Calculated properties

We ran r2SCAN on hexagonal Y3IrIn5 [P-62m] and found that its mean Bader charge on yttrium atoms is 1.62 e, its mean Bader charge on iridium atoms is -1.80 e and its mean Bader charge on indium atoms is -0.61 e.

When orthorhombic Pr2Tl [Pmmn] is calculated with r2SCAN, the mean Bader charge on praseodymium atoms is 0.94 e and the mean Bader charge on thallium atoms is -1.87 e.

We ran r2SCAN on rhombohedral CdSO3 [R-3] and found that its mean Bader charge on cadmium atoms is 1.42 e, its mean Bader charge on sulfur atoms is 2.62 e and its mean Bader charge on oxygen atoms is -1.35 e.

We ran r2SCAN on trigonal IrTlPbH6 [P3m1] and found that its mean Bader charge on iridium atoms is 0.09 e, its mean Bader charge on thallium atoms is 0.63 e, its mean Bader charge on lead atoms is 1.04 e and its mean Bader charge on hydrogen atoms is -0.29 e.

When orthorhombic Y6RuZn5 [Cmmm] is calculated with r2SCAN, the mean Bader charge on yttrium atoms is 1.49 e, the mean Bader charge on ruthenium atoms is -2.25 e and the mean Bader charge on zinc atoms is -1.33 e.

When orthorhombic MgCuZn [Imma] is calculated with r2SCAN, the mean Bader charge on magnesium atoms is 1.55 e, the mean Bader charge on copper atoms is -0.90 e and the mean Bader charge on zinc atoms is -0.65 e.

We ran r2SCAN on monoclinic Ba5LaPd4 [C2/m] and found that its mean Bader charge on barium atoms is 0.88 e, its mean Bader charge on lanthanum atoms is 1.47 e and its mean Bader charge on palladium atoms is -1.47 e.

When monoclinic La2YSc [C2/m] is calculated with r2SCAN, the mean Bader charge on lanthanum atoms is -0.06 e, the mean Bader charge on yttrium atoms is 0.39 e and the mean Bader charge on scandium atoms is -0.26 e.

We ran r2SCAN on monoclinic Mg3IrZn2 [P2/m] and found that its mean Bader charge on magnesium atoms is 1.58 e, its mean Bader charge on iridium atoms is -2.49 e and its mean Bader charge on zinc atoms is -1.13 e.

We ran r²SCAN+U on triclinic RbTl2UI8 [P-1] and found that its mean Bader charge on rubidium atoms is 0.86 e, its mean Bader charge on thallium atoms is 0.61 e, its mean Bader charge on uranium atoms is 2.01 e and its mean Bader charge on iodine atoms is -0.51 e.

We ran r2SCAN on tetragonal La2AgO2 [I4/mmm] and found that its mean Bader charge on silver atoms is -1.13 e, its mean Bader charge on lanthanum atoms is 1.93 e and its mean Bader charge on oxygen atoms is -1.36 e.

When orthorhombic VWAl [Cmcm] is calculated with r2SCAN, the mean Bader charge on vanadium atoms is 0.68 e, the mean Bader charge on tungsten atoms is -1.26 e and the mean Bader charge on aluminum atoms is 0.58 e.

When cubic CaLaAg2 [Fm-3m] is calculated with r2SCAN, the mean Bader charge on calcium atoms is 1.33 e, the mean Bader charge on lanthanum atoms is 1.32 e and the mean Bader charge on silver atoms is -1.33 e.

When monoclinic C4H6CuO6 [P2_1/c] is calculated with r²SCAN+rVV10, the mean Bader charge on copper atoms is 1.30 e, the mean Bader charge on hydrogen atoms is 0.29 e, the mean Bader charge on carbon atoms is 1.09 e and the mean Bader charge on oxygen atoms is -1.23 e.

We ran r2SCAN on tetragonal NbAgIn2 [P4/mmm] and found that its mean Bader charge on niobium atoms is 0.70 e, its mean Bader charge on silver atoms is -0.55 e and its mean Bader charge on indium atoms is -0.07 e.

When rhombohedral Dy5Co2B6 [R-3m] is calculated with r2SCAN, the mean Bader charge on dysprosium atoms is 1.00 e, the mean Bader charge on cobalt atoms is -0.67 e and the mean Bader charge on boron atoms is -0.54 e.